When AgSb2AlTe5 [P3m1] is calculated with DFT-LDA, the electronic density of states near the Fermi level (within about 0.2 eV) is 0.206 states/eV per atom.